Simulation summary

compound  space group  system  theory  remark  result
D022 VAl$_3$  I4/mmm  Ru substitutional on Al (site 2 of 2), 1 in every 27 substituted  MACE-MPA-0 (machine-learned potential)  -  substitution energy E$_{sub}$ -0.45 eV
Ca3PtAl3Sn2  P-62m  (10-10) surface, 6.3 Å film  r²SCAN  doubtful  DOS within ~0.2 eV of E$_F$ 0.716 states/eV per atom
OsGa$_2$  Fddd  neutral Ga antisite on the Os site, calculated in a cell of 36 atoms  AM05  -  theoretical occupied-unoccupied gap 0.000 eV
Mg$_6$SnO$_8$  Fm$\bar{3}$m  -  HSE  -  lattice constant a 8.532 Å